Simulation summary

formula	case	functional	remark	result
cassiterite (SnO₂)	Liᵢ	HSE	a lower state may be missing; this method missed its lab check	most positive stable charge 1 e; lowest stable charge state 0.00 e
SiGe (F-43m) with B on 3.7% of the Ge sites (8.7×10²⁰ cm⁻³)	ordered alloy, periodic array of neutral dopants, at the undoped r2SCAN lattice, no spin-orbit coupling	TASK on r2SCAN geometries	not checked against measurements	rigid-band EV − EF of the undoped host at the same hole density 0.364 eV; density of states at EF with the host bands unperturbed and EF shifted to give the same hole concentration 3.9e+21 per eV per cm³
freestanding HfO₂ membrane with (100) faces and 8 cation layers, derived from the tetragonal P42/nmc polymorph	Miller indices referred to a 3.6 × 3.6 × 5.2 Å cell, 4 H₂O adsorbed per 37 Å² surface cell on each side	r2SCAN+rVV10	not checked against measurements; it may have no barrier to the lower form; some molecules are loosely bound and turn easily; sensitive to the arrangement of H; only metastable	average cation Bader charge in cation layer 7 (counted from the surface with the higher vacuum level) 2.68 e; average cation Bader charge in cation layer 8 (counted from the surface with the higher vacuum level) 2.64 e
NO₃⁻ binding to [La(H₂O)₉]³⁺ in water to give [La(NO₃)(H₂O)₇]²⁺ with release of 2 H₂O	ligand, in any protonation state: nitrate	ωB97M-V/SMD//B3LYP-D4 with no outer waters	this method missed its lab check; the method's mean absolute error on like measurements is 8.1 log units	log stability constant (log₁₀ K) at 25 °C 0.7; standard Gibbs energy of reaction (ΔrG°) at 25 °C -4.2 kJ/mol